First-principles data

wurtzite-kesterite Ag<sub>2</sub>ZnSiS<sub>4</sub>, +1.5% uniaxial strain along [001] by PBEsol => effective mass of electrons 0.19 m0
ScAgSe2 (R-3m) by TASK => effective mass of electrons 1.07 m0